The reaction [C6H4FN]H* + Ru(EtCp)2 → [C6H4FN]Ru(EtCp)* + EtCpH (Ru(EtCp)2 = bis(ethylcyclopentadienyl)ruthenium) at a full inhibitor layer of FC6H4NH2 (bound by FC6H4NH2 → C6H5NF* + ½ H2; 2.5 per nm²), less one molecule per cell, on bare Ru(0001) (1.57 nm² cell) was studied in r2SCAN+rVV10 (remark: not checked against measurements), where its transition-state energy relative to the separated reactants equals 1.92 eV, its activation barrier relative to the adsorbed state equals 3.02 eV, its ΔE, separated reactants → adsorbed products equals 1.33 eV and its reaction energy from the separated reactants to the separated products equals 0.74 eV. Within r2SCAN+rVV10, Si3H8 adsorbed on a-HfO<sub>2</sub> with an OH site density of 6.7 sites/nm² (1.19 nm² surface unit cell) (remark: not checked against measurements; one patch of a glass that a learned potential made) is found to have an adsorption energy of the intact molecule, negative when bound of -0.77 eV. The reaction MoCl5 → MoCl4* + Cl* at a full inhibitor layer of octylphosphonic acid (bound by OctPO3H2 → PC8H18O3* + ½ H2; 5.0 per nm²), less one molecule per cell, on bare (100) face of TiN (1.78 nm² surface unit cell) was studied in optB88-vdW//r2SCAN+rVV10 (remark: not checked against measurements; an unconfirmed saddle; the adsorbed precursor is ionized, so this holds only at about one per cell), where its activation barrier relative to the adsorbed state equals 0.57 eV. The reaction O-H* + Ru(EtCp)(dmpd) → O-Ru(dmpd)* + EtCpH (Ru(EtCp)(dmpd) = (2,4-dimethylpentadienyl)(ethylcyclopentadienyl)ruthenium) on hydroxylated m-ZrO<sub>2</sub>(-111) with 4.5 × 10¹⁴ bridging OH/cm² (1.33 nm² surface unit cell) was studied in r2SCAN+rVV10, where its length of the Ru-O bond created by the reaction, measured in the product equals 1.88 Å. The reaction [C5H4N]* + Ru(tmm)(CO)3 → [C5H4N]Ru(tmm)(CO)2* + CO (Ru(tmm)(CO)3 = tricarbonyl(trimethylenemethane)ruthenium) at a full inhibitor layer of pyridine (bound by pyridine → C5H4N* + ½ H2; 4.2 per nm²), less one molecule per cell, on Pt(111) (clean surface) (1.67 nm² periodic slab, gas held at 10 Pa) was studied in transition-state theory on rev-vdW-DF2//r2SCAN+rVV10 (remark: not checked against measurements; from a constrained structure, not a true saddle; the final products' energy is unknown; with estimated vibrations), where its lg(r<sub>net</sub> / s⁻¹) per site, competing pathways excluded, T = 150 °C equals -42.4, its lg(r<sub>net</sub> / s⁻¹) per site, competing pathways excluded, T = 250 °C equals -34.7 and its lg(r<sub>net</sub> / s⁻¹) per site, competing pathways excluded, T = 350 °C equals -29.4. Within transition-state theory on rev-vdW-DF2//r2SCAN+rVV10, HfCl4 adsorbed on a full inhibitor layer of (dimethylamino)dimethyl(octyl)silane (bound by SiMe2(nOct)(NMe2) + H* → SiC10H23* + C2H7N; 2.8 per nm²), less one molecule per cell, on a-SiO<sub>2</sub> with an OH site density of 4.1 sites/nm² (1.45 nm² periodic slab, gas held at 10 Pa) (remark: not checked against measurements; one patch of a glass that a learned potential made; the reference layer relaxed to a lower form; the slab has a lower form; with estimated vibrations) is found to have a log10 of the equilibrium fractional coverage by the intact molecule at 250 °C, ignoring reactions of -6.4. The reaction Ru(dmpd)* + H2 → RuH* + Hdmpd on amorphous Si3N4 with 4.3 NH2 and 4.3 NH per nm², carrying the product of N-H* + Ru(dmpd)2 → N-Ru(dmpd)* + Hdmpd (1.16 nm² periodic slab, gas held at 10 Pa) was studied in transition-state theory on r2SCAN+rVV10 (remark: not checked against measurements; a spin crossing wasn't calculated; its edge-sharing tetrahedra may be unusually reactive; one patch of a glass that a learned potential made; the precursor's own reaction is doubtful; the saddle covers only part of the step; the slab has a lower form), where its Arrhenius activation energy of the surface reaction starting from the adsorbed state at 250 °C equals 0.62 eV, its log10 of the pre-exponential factor for the reaction from the adsorbed state in s⁻¹ at 250 °C equals 13.6, its common logarithm of the forward reaction rate coefficient (per second, from the adsorbed state) at 250 °C equals 7.6, its log10(k<sub>rev</sub>/s⁻¹) at 250 °C equals 11.4 and its base-10 logarithm of the per-site forward rate in s⁻¹ at 250 °C, assuming no reverse reaction equals -2.1. WOCl4 adsorbed on a full inhibitor layer of butanethiol (bound by BuSH → C4H9S* + ½ H2; 6.1 per nm²), less one molecule per cell, on W(110) (clean surface) (1.48 nm² surface unit cell) was studied in transition-state theory on r2SCAN+rVV10 (remark: not checked against measurements; it binds more strongly between the inhibitors; the adsorbed precursor is ionized, so this holds only at about one per cell; the reference layer relaxed to a lower form; with estimated vibrations), where its molecular desorption activation energy from the local Arrhenius slope at 400 °C equals 1.63 eV, its lg(A/s⁻¹) for desorption of the undissociated molecule, T = 400 °C equals 16.7, its log10 of the first-order rate constant for molecular desorption in s⁻¹ at 250 °C equals 1.0, its log10 of the first-order rate constant for molecular desorption in s⁻¹ at 400 °C equals 4.5 and its log10 of the first-order rate constant for molecular desorption in s⁻¹ at 550 °C equals 6.7. The reaction MoH(C5H5)2* + H2 → MoH2(C5H5)* + CpH on amorphous TiO2 with 4.1 OH per nm², carrying the product of O-H* + MoCp2H2 → O-MoH(C5H5)2* + H2 (1.46 nm² cell) was studied in optB88-vdW//r2SCAN+rVV10 (remark: not checked against measurements; one patch of a glass that a learned potential made; the reference surface relaxed to a lower form; the surface rearranged as it relaxed), where its ΔE, separated reactants → adsorbed products equals 0.27 eV, its reaction energy from the separated reactants to the separated products equals 1.15 eV and its E<sub>des</sub> of the gaseous product equals 0.88 eV. Within HSE06-D3(BJ)//r2SCAN+rVV10, tetrakis(dimethylamido)hafnium adsorbed on a full inhibitor layer of (dimethylamino)trimethylsilane (bound by SiMe3(NMe2) + H* → SiC3H9* + C2H7N; 2.8 per nm²), less one molecule per cell, on wz-CoO(0001) with 5.7 bridging OH nm⁻², as a model of the native oxide on cobalt (1.40 nm² surface unit cell) (remark: not checked against measurements) is found to have an adsorption energy of the intact molecule, negative when bound of -0.79 eV. Within transition-state theory on r2SCAN+rVV10, dimethylbis(methylcyclopentadienyl)hafnium adsorbed on a full inhibitor layer of butanethiol (bound by BuSH → C4H9S* + ½ H2; 6.1 per nm²) on bare Cu(111) (1.48 nm² cell, gas at 10 Pa) (remark: not checked against measurements; with estimated vibrations) is found to have a log10 of the equilibrium fractional coverage by the intact molecule at 250 °C, ignoring reactions of -10.9. The reaction Ge-H* + Hf(NEtMe)4 → Ge-Hf(NEtMe)3* + HNEtMe (Hf(NEtMe)4 = tetrakis(ethylmethylamido)hafnium) on H-covered Si<sub>0.5</sub>Ge<sub>0.5</sub>(100)-(2×1) in which both atoms of every dimer carry one H each (1.22 nm² periodic slab, gas held at 10 Pa) was studied in transition-state theory on HSE06-D3(BJ)//r2SCAN+rVV10 (remark: r2SCAN+rVV10 missed its lab check on sticking probabilities; crowded by its periodic images; one random arrangement of the alloy), where its Arrhenius activation energy of the surface reaction starting from the adsorbed state at 250 °C equals 0.35 eV, its common logarithm of the forward reaction rate coefficient (per second, from the adsorbed state) at 250 °C equals 9.7, its log10(k<sub>rev</sub>/s⁻¹) at 250 °C equals 11.1 and its log10 of the reaction probability at 250 °C equals -0.8. Within transition-state theory on HSE06-D3(BJ)//r2SCAN+rVV10, the reaction Ge-H* + HfCl4 → Ge-Cl* + HfHCl3 on Ge(100)-(2×1), with one H on each dimer atom (1.28 nm² cell, gas at 10 Pa) (remark: r2SCAN+rVV10 missed its lab check on sticking probabilities) is found to have a lg(r<sub>net</sub> / s⁻¹) per site, competing pathways excluded, T = 150 °C of -9.4, a lg(r<sub>net</sub> / s⁻¹) per site, competing pathways excluded, T = 250 °C of -6.7, a lg(r<sub>net</sub> / s⁻¹) per site, competing pathways excluded, T = 350 °C of -4.9 and a lg(r<sub>net</sub> / s⁻¹) per site, competing pathways excluded, T = 450 °C of -4.0. HfCl4 adsorbed on a full inhibitor layer of butylphosphonic acid (bound by BuPO3H2 → PC4H10O3* + ½ H2; 5.4 per nm²) on bare Co(0001) (1.47 nm² cell) was studied in r2SCAN+rVV10, where its d<sub>min</sub>(Hf_molecule–H_inhibitor) equals 2.81 Å, its h(Hf) of the precursor above the uppermost heavy atom of the unperturbed layer equals 3.2 Å and its Bader charge of the adsorbate equals 0.00 e. Within transition-state theory on rev-vdW-DF2//r2SCAN+rVV10, methoxo(methyl)bis(methylcyclopentadienyl)hafnium adsorbed on clean C54-TiSi<sub>2</sub>(001) (1.57 nm² surface unit cell) (remark: not checked against measurements; a lower, reacted state exists; the slab has a lower form) is found to have a molecular desorption activation energy from the local Arrhenius slope at 250 °C of 1.63 eV, a log10 of the first-order rate constant for molecular desorption in s⁻¹ at 150 °C of 2.1, a log10 of the first-order rate constant for molecular desorption in s⁻¹ at 250 °C of 5.8, a log10 of the first-order rate constant for molecular desorption in s⁻¹ at 350 °C of 8.3 and a log10 of the first-order rate constant for molecular desorption in s⁻¹ at 450 °C of 10.1. Within r2SCAN+rVV10, Mo(CO)6 adsorbed on a full inhibitor layer of acetic acid (bound by AcOH → C2H3O* + O* + ½ H2; 3.9 per nm²) on Mo(110) (clean surface) (1.54 nm² surface unit cell) is found to have a d<sub>min</sub>(O_molecule–H_inhibitor) of 2.51 Å, a h(Mo) of the precursor above the uppermost heavy atom of the unperturbed layer of 2.3 Å and a Bader charge of the adsorbate of -0.03 e. Within transition-state theory on optB88-vdW//r2SCAN+rVV10, the reaction O-H* + SiCl4 → O-SiCl3* + HCl on amorphous Al2O3 with 7.2 OH per nm² (1.11 nm² cell, gas at 10 Pa) (remark: r2SCAN+rVV10 missed its lab check on sticking probabilities; a lower path may exist; an adduct forms first, over the path's highest saddle; includes a surface proton's move; one patch of a glass that a learned potential made; other bonds change too; the slab has a lower form) is found to have a common logarithm of the forward reaction rate coefficient (per second, from the adsorbed state) at 250 °C of 11.2. The reaction Mo(C6H6)2 → C12H11Mo* + H* (by C-H scission, and then H2O leaves to the gas, taking the surface's OH with it) on a-MoO<sub>3</sub> with 4.1 OH/nm² (Mo native oxide model) (1.46 nm² periodic slab, gas held at 10 Pa) was studied in transition-state theory on r2SCAN+rVV10 (remark: this method missed its lab check on sticking probabilities; a higher saddle may lie on the way; a lower path may exist; a structure isn't fully relaxed; an upper limit; its electronic state is in doubt; one patch of a glass that a learned potential made; other bonds change too; the path was followed in a higher electronic state), where its lg(r<sub>net</sub> / s⁻¹) per site, competing pathways excluded, T = 150 °C equals 0.6, its lg(r<sub>net</sub> / s⁻¹) per site, competing pathways excluded, T = 250 °C equals 3.7, its lg(r<sub>net</sub> / s⁻¹) per site, competing pathways excluded, T = 350 °C equals 4.1 and its lg(r<sub>net</sub> / s⁻¹) per site, competing pathways excluded, T = 450 °C equals 4.1. Within HSE06-D3(BJ)//r2SCAN+rVV10, the reaction Si-H* + Mo(NtBu)2(NMe2)2 → Si-(Mo(NtBu)2(NMe2)2·H)* (Mo(NtBu)2(NMe2)2 = bis(tert-butylimido)bis(dimethylamido)molybdenum) on H-passivated Si(100)-2×1 with each dimer atom bonded to one H (2.36 nm² surface unit cell) (remark: r2SCAN+rVV10 missed its lab check on barriers) is found to have an activation barrier relative to the adsorbed state of 1.07 eV and a transition-state energy relative to the separated reactants of 0.23 eV. Within transition-state theory on rev-vdW-DF2//r2SCAN+rVV10 (no better than guessing on published processes), the initial uptake of tetrakis(dimethylamido)hafnium with no inhibitor on bare Ru(10-10) versus amorphous HfO2 with 6.7 OH per nm² (precursor at 10 Pa) (remark: this method missed its lab check on sticking probabilities; first steps on ideal surfaces, not a film's selectivity; one patch of a glass that a learned potential made; this approach missed its lab check on selectivity; uptake on Ru(10-10) may be too high) is found to have a log10 uptake rate on Ru(10-10) minus log10 uptake rate on HfO<sub>2</sub> at 150 °C of 0.0, a log10 uptake rate on Ru(10-10) minus log10 uptake rate on HfO<sub>2</sub> at 250 °C of 0.0 and a log10 uptake rate on Ru(10-10) minus log10 uptake rate on HfO<sub>2</sub> at 350 °C of 0.2.